DFT results

According to RPBE, Ti(0001)-supported Ti4 cluster (most stable structure located, not reacted with the substrate) (remark: the same calculation in r2SCAN+rVV10 missed its lab check; the slab's magnetism may be an artefact) has an energy per atom to break the cluster up completely into isolated adatoms on the surface of 0.30 eV, an adatom detachment energy (one atom, final state an isolated adatom) of 0.21 eV, an energy per atom relative to the bulk metal of 0.41 eV, a cluster binding energy per atom with respect to atoms in vacuum (> 0 if bound) of 4.41 eV and an E_2 + E_2 − E$_{N}$ (adsorbed clusters, N the total number of atoms) of 0.68 eV. At the DFT-LDA level, perovskite-type SrHfO$_{3}$ in which calcium replaces 2 of the strontium atoms in 8 formula units (stress-free P21/m structure, one SQS configuration) (remark: not checked against measurements) shows a theoretical bandgap energy of 4.19 eV. At the PBE0-D3(BJ) level, the gas-phase reaction B(OEt)3 → B(OEt)2 + OEt shows a r(B-O), leaving ligand, reactant geometry of 1.364 Å, a Σ(Wiberg-Mayer bond orders) to the leaving ligand of 1.07, a relaxed bond force constant k$_{relaxed}$ for the bond that dissociates of 605 N/m, a net charge on the dissociating ligand in the undissociated reactant from Bader analysis of -0.79 e and a bond snapping energy (electronic, unrelaxed fragments) of 567 kJ mol⁻¹. At the ωB97M-V//r2SCAN+rVV10 level, the reaction O-H* + Ru(dmbd)(CO)3 → O-Ru(CO)3(dmbd·H)* (Ru(dmbd)(CO)3 = tricarbonyl(2,3-dimethylbutadiene)ruthenium) at a full inhibitor layer of butylphosphonic acid (bound by BuPO3H2 + OH* → PC4H10O3* + H2O; 3.4 per nm²), less one molecule per cell, on amorphous SiO2 with 4.1 OH per nm² (1.45 nm² cell) (remark: not checked against measurements; an unconfirmed saddle; one patch of a glass that a learned potential made; the slab has a lower form) shows a transition-state level, with the zero of energy at the separated reactants of 1.00 eV and an E$_{a}$ from the adsorbed state of 1.93 eV.